Computed values

Compound; Space group; Case; Functional; Remark; Result
cassiterite (SnO2); -; -0.8% biaxial strain in the (001) plane; rigid-ion Morse (force field); -; "total energy per atom referenced to zero strain 1.950 meV per atom; mean biaxial stress (tension positive) -3.325 GPa"
Cu2Ni; I4/mmm; +1.6% biaxial strain in the (001) plane, other dimensions held; DFT-PBE; -; "average nearest-neighbor distance 2.537 Å; shortest bond length from Ni to its first coordination sphere 2.537 Å; distance from Ni to its farthest first-shell neighbor 2.579 Å"
VZrSi2; Pmn2_1; +3.6% shear strain between [001] and [010]; DFT (r2SCAN); -; electronic DOS in a window of about ±0.2 eV centered on the Fermi energy 0.577 states/eV per atom
Pd4Fe; R-3m; -; EAM (force field); -; "elastic stiffness c44 45.51 GPa; ν (Hill average) 0.370; vL (polycrystal) 4.787 km s⁻¹; polycrystalline transverse sound velocity 2.176 km s⁻¹; ΘD (elastic) 301.7 K"
Sn3Pb3S5Se; Cm; -3% biaxial strain in the (001) plane; DFT-PBEsol; doubtful: the cells may differ in a second way, such as a distortion that only some of them made, so their differences needn't come from the stated change; "average nearest-neighbor distance 2.800 Å; shortest bond length from Sn to its first coordination sphere 2.675 Å; distance from Sn to its farthest first-shell neighbor 3.273 Å"
SnSb2S2Te2; -; two-dimensional crystal, +1% biaxial strain in its plane; PET-OMAD-S (machine-learned potential); -; lowest zone-center optical phonon frequency (negative if imaginary) 26.37 cm^-1
Hg3Cd2ZnS3Te3; Cm; +1% biaxial strain in the (001) plane; DFT-PBEsol; -; volume per atom 28.8 Å^3/atom
MgNaBO3; C2/c; -; DFT-PBEsol; -; bulk elastic modulus 100 GPa